Formula; Symmetry; Case; Theory; Result
CaLa2CoO6; P2_1/c; -; r²SCAN+U shifted to the HSE06 gap; "index of refraction at 589 nm for light polarized 51° from the c-axis 2.34; refractive index n_b at 589 nm 2.37; principal refractive index at 589 nm (16° from a) 2.37"
La2Pt3AgAs4; P-4m2; -; r2SCAN; "optical absorption per unit volume of a small spherical particle in water between 400 and 700 nm 15 μm²/μm³; optical absorption per unit volume of a small spherical particle in water between 700 and 1350 nm 7.3 μm²/μm³"
HfZrAl2; P4/mmm; -; r2SCAN; "N_5d(E_F) of Hf in states/(eV·Hf atom) 0.99; N_4d(E_F) of Zr in states/(eV·Zr atom) 0.92; N_3p(E_F) of Al in states/(eV·Al atom) 0.25"
Ag2Au3Sn2; C2/m; -; r2SCAN; ΔE_f -0.01 eV atom⁻¹
Na2NpMoO6; P2_1/c; -; r2SCAN; "first-neighbor distance r(Mo–O) 1.92 Å; first-neighbor distance r(Np–O) 2.20 Å; first-neighbor distance r(Na–O) 2.37 Å"
SrB4Se7; Pmn21; -; r2SCAN; "B 2p PDOS per atom integrated over occupied states 2.4; Se 4p PDOS per atom integrated over occupied states 4.3; barycentre of the filled part of the Se 4p band referenced to the valence band edge E_v -3.01 eV"
BaNiAs2; Fmm2; -; r2SCAN; "optical absorption per unit volume of a small spherical particle in water between 400 and 700 nm 17 μm²/μm³; optical absorption per unit volume of a small spherical particle in water between 700 and 1350 nm 7.0 μm²/μm³"
lammerite-beta (Cu3(AsO4)2); P21/c; -; r²SCAN+U; ΔE_f -1.17 eV atom⁻¹
Zr5RhZn4; P4/mmm; -; r2SCAN; "real part of the dielectric constant at a wavelength of 633 nm 1.0; optical dielectric constant (imaginary part, 633 nm) 26"
Mg4NiCu3; P4/mmm; -; r2SCAN; "ε_2 at 0.5 eV excluding the intraband (Drude) term 54; ε_2 at 0.75 eV excluding the intraband (Drude) term 30; ε_2 at 1 eV excluding the intraband (Drude) term 11; ε_2 at 1.25 eV excluding the intraband (Drude) term 11; ε_2 at 1.5 eV excluding the intraband (Drude) term 15; ε_2 at 2 eV excluding the intraband (Drude) term 21"
Ba2ScInO6; Fm-3m; -; r2SCAN; "optical absorption per unit volume of a small spherical particle in water between 400 and 700 nm 5.1 μm²/μm³; optical absorption per unit volume of a small spherical particle in water between 700 and 1350 nm 42 μm²/μm³"
Sr3P2; I-42d; -; r²SCAN+rVV10; "P 3p PDOS per atom integrated over occupied states 4.9; barycentre of the filled part of the P 3p band referenced to the valence band edge E_v -1.12 eV"
TlMnAlF6; Imma; -; r²SCAN+U; "Al 3p PDOS per atom integrated over occupied states 0.5; barycentre of the filled part of the Al 3p band referenced to the valence band edge E_v -6.12 eV; F 2p PDOS per atom integrated over occupied states 5.7; barycentre of the filled part of the F 2p band referenced to the valence band edge E_v -4.59 eV"
Mg6NiCu; Amm2; -; r2SCAN; "average Bader volume of Mg 9.3 Å^3; average Bader volume of Ni 41.3 Å^3; average Bader volume of Cu 37.9 Å^3"
Mg3NbPd12; P4/mmm; -; r2SCAN; "plasma frequency 3.67 eV; RMS Fermi velocity 2.97 ×10⁵ m/s; product of electrical resistivity ρ and carrier mean free path λ 13.5 ×10⁻¹⁶ Ω m²; minimum plasma energy ħω_p 3.04 eV; maximum Drude plasma frequency 3.95 eV; ρ × λ (best axis) 12.0 ×10⁻¹⁶ Ω m²"
TaNi6Al; P6_3/mmc; -; r2SCAN; "reflectance at a wavelength of 450 nm 61 %; reflectance at a wavelength of 550 nm 61 %; reflectance at a wavelength of 633 nm 61 %; reflectance at a wavelength of 650 nm 61 %"
MnNb2S6; C2/m; -; r²SCAN+rVV10 shifted to the HSE06 gap; "long-wavelength limit of the optical refractive index n_∞ 4.48; electronic dielectric constant 20.1; 589 nm refractive index 3.43; long-wavelength Δn 2.732; birefringence at a wavelength of 589 nm 1.335; direct absorption onset at α = 1 μm⁻¹ 0.45 eV"
PuMg2Sb2; P-3m1; -; r²SCAN+rVV10; "magnetisation μ_0M 0.50 T; DOS spin polarization at E_F 96 %"
LuAm2TaO6; P21/c; -; r2SCAN; Am-site μ_spin magnitude (incl. SOC) 5.91 Bohr magnetons
MgPd7Sb2As2; I4/mmm; -; r2SCAN; ρλ product along the least favorable axis 25.5 ×10⁻¹⁶ Ω m²
NaCdSbTe3; P21/m; -; r²SCAN+rVV10; "principal component of the electric field gradient at the sodium site -0.26 ×10²¹ V/m²; quadrupole asymmetry parameter for sodium 0.85; magnitude of e²qQ/h at the Na site 0.645 MHz; highest nuclear quadrupole resonance frequency of sodium 0.359 MHz; principal component of the electric field gradient at the cadmium site -3.59 ×10²¹ V/m²; quadrupole asymmetry parameter for cadmium 0.80"
CsKAuF6; Cm; -; HSE06; "size of the largest magnetic moment inside any gold atomic sphere 0.40 Bohr magnetons; size of the largest magnetic moment inside any fluorine atomic sphere 0.23 Bohr magnetons"
Y5Ir2Sb; I4/mcm; 121Sb Mössbauer spectrum; r2SCAN; "isomer shift at Sb nuclei (InSb standard) 1.57 mm/s; Sb quadrupole coupling constant 0.65 mm/s; principal component of the electric field gradient at the antimony site -1.48 ×10²¹ V/m²; quadrupole asymmetry parameter for antimony 0.00"
BiB2O4(OH); P31; -; r2SCAN; "Bi 6s PDOS per atom integrated over occupied states 1.8; barycentre of the filled part of the Bi 6s band referenced to the valence band edge E_v -8.38 eV; Bi 6p PDOS per atom integrated over occupied states 1.3; barycentre of the filled part of the Bi 6p band referenced to the valence band edge E_v -3.93 eV; H 1s PDOS per atom integrated over occupied states 0.4; barycentre of the filled part of the H 1s band referenced to the valence band edge E_v -6.75 eV"